First-principles data

formula & space group & theory & remark & average bond length from Au to its 2 closest atoms [Å] \\
\hline
Na3Ag2AuC6 & C2/m & HSE06 & doubtful: two programs disagree under PBEsol & 1.990 \\